Q: What does r²SCAN give for GaCuBeTe<sub>3</sub> in Cc?
A: The volume is 25.7 Å³ per atom.

Q: What does HSE06+D3 give for Cl in Cmce (at 1.5 GPa) (remark: doubtful)?
A: The hole mass (harmonic mean over directions) is 1.562 m_e.

Q: What does PET-OMat-S (machine-learned potential) give for SnGe5Pb2 in Pmm2?
A: The lowest optical phonon at the zone centre (negative if imaginary) is 31.79 cm⁻¹.

Task: estimate the r²SCAN result for Zn<sub>2</sub>BaSi in Pmmn.
Answer: energy of formation -0.22 eV per atom

Q: What does PET-OMat-S (machine-learned potential) give for GaHf<sub>4</sub>C<sub>2</sub>Te in P-6m2 (remark: without LO-TO splitting)?
A: The top optical phonon is 559 cm⁻¹.

Q: What does GGA-PBEsol give for BaSiH<sub>6</sub> in Fm-3m (remark: doubtful)?
A: The hole mass (harmonic mean over directions) is 0.667 m_e.

Task: estimate the PET-MAD-S 1.6 (machine-learned potential) result for ZnCd<sub>4</sub>S<sub>5</sub> in I-4m2.
Answer: elastic constant C44 26.31 GPa, Poisson's ratio (Hill average) 0.367, longitudinal speed of sound in a polycrystal 4.327 km/s, transverse speed of sound in a polycrystal 1.982 km/s and elastic Debye temperature 230.2 K

Q: What does M05-2X give for Na<sub>6</sub>Rb<sub>3</sub>SbAs<sub>2</sub>O<sub>12</sub> in I222?
A: The calculated smallest direct gap is 8.084 eV.

Task: estimate the r²SCAN result for AgRbC<sub>2</sub>N<sub>2</sub> in R-3m.
Answer: calculated smallest direct gap 4.051 eV

Q: What does MS-B86bl give for Ga<sub>2</sub>NiFe<sub>4</sub> in R-3m (-0.75% biaxial strain in the (0001) plane)?
A: The net moment is 1.28 μB per atom.

Task: estimate the WC result for Li<sub>2</sub>HCl in R-3m (+1% biaxial strain in the (0001) plane).
Answer: lowest optical phonon at the zone centre (negative if imaginary) 219.7 cm⁻¹

Q: What does GW (G₀W₀@LDA) give for PbPdZr in F-43m (on the lattice of TiPdPb)?
A: The calculated band gap is 0.59 eV.

Q: What does SevenNet-0+D3(BJ) (machine-learned potential) give for In5B2P5As2 in Imm2?
A: The lowest optical phonon at the zone centre (negative if imaginary) is 10.71 cm⁻¹.

Task: estimate the LDA result for InSc<sub>2</sub>YN in P4/mmm.
Answer: calculated band gap 0.00 eV

Task: estimate the r²SCAN result for AlGa<sub>2</sub>P<sub>2</sub>As in I4/mmm (remark: without LO-TO splitting).
Answer: top optical phonon 275 cm⁻¹

Task: estimate the SCAN0 result for C10H6Al2F4N4 in C2/m.
Answer: calculated smallest direct gap 5.813 eV